First-principles data

At the r2SCAN+rVV10 level, a sheet of Hf2VS6 in R-3 (1 layer) shows a magnetic moment of 0.11 μB per atom.
According to PBEsol, a neutral Co-on-Ru antisite defect (CoRu) in CoMnRuSn in F4̄3m (32-atom cell, μ_i = μ_i(pure element)) has a formation energy of -0.29 eV.
At the AM05 level, AgMnS₄Zn₂ in I4̄2m shows a density of states within about 0.4 eV of the Fermi level of 0.294 states/eV per atom, a spin polarisation near the Fermi level of 97.53 % and a largest spin moment on one atom of 3.741 μB.
At the PBEsol level, a Fe substitutional on Sn (FeSn) in RuSn₂ in I4/mcm (1-in-16 replacement) shows a density of states within about 0.4 eV of the Fermi level of 0.690 states/eV per atom, a spin polarisation near the Fermi level of -4.27 %, a net spin moment of the cell of 3.197 μB and a largest spin moment on one atom of 3.034 μB.